DFT results

Q: What does vdW-DF2 give for Zr3O (P6_322, #182)?
A: The density of states within about 0.4 eV of the Fermi level is 0.725 states/eV per atom.

Q: What does DFT-PBEsol give for neutral Ge on the Sn site in SnGe11 (R3, #146) (48-atom cell)?
A: The density of states within about 0.4 eV of the Fermi level is 0.077 states/eV per atom.

Q: What does DFT-PBEsol give for SrPt3P (C2/m)?
A: The density of states within about 0.4 eV of the Fermi level is 0.406 states/eV per atom.

Q: What does TM give for a Nb-on-Sn substitution in CoSn2 (I4/mcm, #140) (6.25% Nb)?
A: The density of states within about 0.4 eV of the Fermi level is 0.570 states/eV per atom.

Q: What does DFT (LDA) give for VMoPt12Pd2 (I4/mmm)?
A: The density of states within about 0.4 eV of the Fermi level is 1.087 states/eV per atom.

Task: estimate the vdW-DF-cx result for V2RuIrRh8 (C2/m, #12).
Answer: density of states within about 0.4 eV of the Fermi level 0.939 states/eV per atom and energy of mixing from VIrRh4 and VRuRh4 in the Cmmm structure -1.763 meV/atom

Q: What does DFT-r2SCAN give for an Al-on-Si substitution (next to 4 Nb, 9 Si and 1 Ti) in TiNb2Si6 (C222, #21) (1 in 24)?
A: The density of states within about 0.4 eV of the Fermi level is 0.269 states/eV per atom.

Q: What does DFT-r2SCAN give for a neutral C vacancy defect in TiTaCN (R3m, #160) (28-atom cell)?
A: The density of states within about 0.4 eV of the Fermi level is 0.370 states/eV per atom.

Q: What does DFT-PBEsol give for neutral Ca on the Pd site in Ca2Pd3Si (R-3m, #166) (24-atom cell)?
A: The density of states within about 0.4 eV of the Fermi level is 0.419 states/eV per atom.

Q: What does DFT-PBEsol give for Mg3TaIr4 (P4/mmm, #123)?
A: The density of states within about 0.4 eV of the Fermi level is 0.254 states/eV per atom.

Q: What does MS0 give for WTi2SnS8 (C2/m)?
A: The density of states within about 0.4 eV of the Fermi level is 0.342 states/eV per atom.

Task: estimate the OFR2 result for Ce2Ni2Al3Si5 (Cm, #8) (remark: doubtful: the average over energy may be far from the value at the Fermi level itself, and can even change the other way).
Answer: density of states within about 0.4 eV of the Fermi level 0.924 states/eV per atom

Task: estimate the DFT-PBEsol result for a neutral Sr vacancy in Sr2Ir3Rh (R-3m) (24-atom cell).
Answer: density of states within about 0.4 eV of the Fermi level 1.116 states/eV per atom

Task: estimate the MS-B86bl result for an In-on-Al substitution in Fe4AlSi3 (P4/mmm, #123) (1 in 4).
Answer: density of states within about 0.4 eV of the Fermi level 0.385 states/eV per atom

Task: estimate the DFT-r2SCAN result for neutral Ta on the W site in Ta2WTiC4 (Cmmm, #65) (32-atom cell).
Answer: density of states within about 0.4 eV of the Fermi level 0.309 states/eV per atom

Q: What does optPBE-vdW give for L12 TaCo3 (Pm-3m)?
A: The density of states within about 0.4 eV of the Fermi level is 1.122 states/eV per atom.

Q: What does DFT (LDA) give for Ti6C5F (C2/m, #12)?
A: The density of states within about 0.4 eV of the Fermi level is 0.326 states/eV per atom.

Q: What does DFT-r2SCAN give for Zr2CoNi3Si4 (P-4m2, #115)?
A: The density of states within about 0.4 eV of the Fermi level is 0.351 states/eV per atom, the spin polarisation near the Fermi level is 13.21 % and the largest spin moment on one atom is 0.923 μB.

Task: estimate the SCAN result for Si substituting for C in Hf2Ti2CN3 (P4/mmm) (1 in 4).
Answer: density of states within about 0.4 eV of the Fermi level 0.370 states/eV per atom

Task: estimate the DFT (LDA) result for V12GeAs3 (Fm-3, #202).
Answer: density of states within about 0.4 eV of the Fermi level 1.024 states/eV per atom

Task: estimate the r²SCAN+D4 result for Ba5Zn6 (P-6m2, #187).
Answer: density of states within about 0.4 eV of the Fermi level 0.809 states/eV per atom

Task: estimate the DFT-r2SCAN result for SrNiS2O (Cmcm).
Answer: density of states within about 0.4 eV of the Fermi level 0.435 states/eV per atom

Task: estimate the MVS result for a neutral In vacancy defect in ZrTiPdIn (P4mm, #99) (32-atom cell).
Answer: density of states within about 0.4 eV of the Fermi level 1.098 states/eV per atom

Q: What does DFT-r2SCAN give for a neutral Hf vacancy defect (site 1 of 2) in Hf4Ta2Al3C3 (C2/c, #15) (24-atom cell)?
A: The density of states within about 0.4 eV of the Fermi level is 0.387 states/eV per atom.